Simulation summary

Crystal & Space group & Case & Theory & Minimum optical phonon frequency ω_min at the Γ point (imaginary modes negative) [cm^-1] \\
\hline
rhombohedral BeMg₅SSe₅ & R3 & - & PET-MAD-S 1.6 (machine-learned potential) & 64.61 \\
trigonal TaHfS₂Se₂ & P-3m1 & - & rVV10 & 23.67 \\
InNbF5 & Imma & - & PET-MAD-S 1.6 (machine-learned potential) & -38.17 \\
orthorhombic Mo₂W₃Ta₃ & Cmm2 & - & MACE-MPA-0 (machine-learned potential) & 42.13 \\
monoclinic C₁₀H₄Cl₄N₂O₂ & C2/c & P = 6 GPa & r2SCAN+D3(BJ) & 36.85 \\
tetragonal Cu₄SrSb₄ & I4/m & - & GGA-PBEsol & 53.01 \\
tetragonal Au₄ScCa₃ & P4/mmm & - & PET-MAD-S 1.6 (machine-learned potential) & 31.79 \\
rhombohedral YRbCl₂Br₂ & R3m & - & PET-OMat-S (machine-learned potential) & 36.61 \\